Calculated properties

1. Co2ZrGe (space group Fm-3m): r2SCAN B0 179 GPa
2. As₄Co₃Ga₄MnO₁₂Sr₈ (space group P-42m, No. 111): PBEsol B0 103 GPa
3. As₃Ca₃La (space group P2₁3, No. 198): r2SCAN B0 51 GPa
4. Fe₉Si (space group P4/mmm, No. 123): r2SCAN B0 177 GPa
5. Ca₂CuLiS₂Se (space group R-3m, No. 166): r2SCAN B0 60 GPa
6. CaH₆Y₃ (space group R-3m, No. 166): r2SCAN B0 61 GPa
7. MgO₃Si (space group C2/m, No. 12): r2SCAN B0 144 GPa; vs lab value: MgO3Si (perovskite, Pnma): bulk modulus = 254 GPa (K' fixed at 4, high-pressure X-ray diffraction)
8. P2O5 (space group Pmn21): r2SCAN+rVV10 B0 48 GPa; vs lab value: P2O5 (amorphous): bulk modulus = 24.8 GPa (293 K)